Q: What does DFT-r2SCAN give for CdZnSeS (space group Pmn21)?
A: The volume is 24 Å³/atom.

Q: What does DFT-r2SCAN give for the (112) face of YbNi2As2 (space group P4/nmm) (NSP calculation)?
A: The work function is 4.2 eV.

Q: What does DFT-r2SCAN give for the (111) face of L12 Pt3Al (remark: on (111), O next to Al and Pt, H to Pt)?
A: The energy of H2O's fragments side by side in r2SCAN is -0.58 eV.

Q: What does DFT-r2SCAN give for MgPtMoO6 (space group P-421m)?
A: The net moment is 0.0 μB/atom.

Q: What does DFT-r2SCAN give for LiCaMgPd13Si2 (space group P4mm)?
A: The energy of formation is -0.5 eV/atom.

Q: What does DFT-r2SCAN give for Zr7Co4ZnAs8 (space group P3m1)?
A: The shear modulus is 55 GPa and the Young's modulus is 144 GPa.

Task: estimate the r2SCAN+rVV10 result for YTeCl (space group Pnma).
Answer: volume 32 Å³/atom

Q: What does DFT-r2SCAN give for Ta2Co9Ga (space group P-3m1)?
A: The largest atomic moment is 1.54 μB, the magnetisation is 0.65 T, the size of the spin polarisation at Fermi level is 81 % and the lead of parallel spins over the best other order is 11.4 meV per magnetic atom.